Simulation summary

otherwise H-terminated Si(001)-(2×1), reaction SiH2Br2(g) → SiH2Br* + Br* (dissociative adsorption) at the two atoms of one dimer (bare Si and bare Si), 2.36 nm² cell by r2SCAN+rVV10 (remark: this method missed its lab check on barriers) => ΔE‡ relative to the adsorbed reactants 0.02 eV, energy of the activated complex with the isolated reactants taken as zero -0.48 eV, energy barrier in the reverse direction 2.12 eV, overall barrier height, max(E_j − E_i) over all states i and later states j 0.02 eV